crystal & symmetry & method & remark & net spin moment [Bohr magnetons per atom] \\
\hline
NaMnBO$_3$ & #15 & r²SCAN+U & - & 0.00 \\
PtThF$_6$ & #88 & r²SCAN+rVV10 & - & 0.00 \\
NaNi2O4 & I41/amd & r²SCAN & the magnetic order is undecided & 0.14 \\
Cs$_4$Pu$_3$O$_{12}$ & #12 & r²SCAN & - & 0.00 \\
Fe$_3$CuSb$_{12}$ & #148 & r²SCAN & the magnetic order is undecided & 0.06 \\
KNi$_2$GeP & #62 & r²SCAN+rVV10 & - & 0.00 \\
AgSrTeF & #129 & r²SCAN & - & 0.00 \\
BaMgHgAs$_2$ & #119 & r²SCAN & - & 0.00 \\
CaVH$_4$ & #123 & r²SCAN & - & 0.00 \\
Mn$_4$P$_2$Se & #59 & r²SCAN & - & 0.00 \\
AuTaF$_8$ & #2 & r²SCAN+rVV10 & - & 0.00 \\
Co3Ni2Pt & C2/m & r²SCAN & - & 1.24 \\
Sr$_3$Fe$_2$O$_7$ & #139 & r²SCAN+U & - & 0.67 \\
MgCl2·H2O & P21 & rev-vdW-DF2 & - & 0.00 \\
RbCrCl$_3$ & #63 & r²SCAN+U+rVV10 & - & 0.00 \\
GeC$_4$F$_2$ & #4 & r²SCAN+rVV10 & - & 0.00 \\
lanthanum zinc titanate (La$_2$ZnTiO$_6$) & #148 & r²SCAN & - & 0.00 \\
V$_4$Si$_2$O$_{11}$ & #1 & PBE+U & the magnetic order is undecided & 0.00 \\
AgMn$_3$F$_{10}$ & #12 & GGA-PBE & - & 0.86 \\
Cu$_3$PdO$_4$ & #84 & r²SCAN & the magnetic order is undecided & 0.00 \\
BaMg$_2$O$_3$ & #71 & r²SCAN & - & 0.00 \\
SrSbO$_2$I & #63 & HSE06 & - & 0.00 \\
NaGeTaO$_5$ & #15 & GGA-PBE & - & 0.00 \\
NaVO$_2$ & #194 & r²SCAN & - & 0.00 \\
LiLa2FeO6 & R-3 & r²SCAN+U & - & 0.00 \\
La2Pt9B6 & P6/mmm & GGA-PBE & - & 0.03 \\
MgCoSb & #216 & r²SCAN & - & 0.00 \\
ordered Ba$_{0.5}$Sr$_{0.5}$RuO$_3$ & #51 & r²SCAN & - & 0.40 \\
ordered K$_{2.5}$Na$_{0.5}$P & #187 & r²SCAN+rVV10 & - & 0.00 \\
Be$_3$ZrS$_4$ & #156 & r²SCAN & - & 0.00 \\
MnGa & #51 & r²SCAN & - & 0.00 \\
RbIn(CO$_3$)$_2$ & #166 & r²SCAN+rVV10 & - & 0.00 \\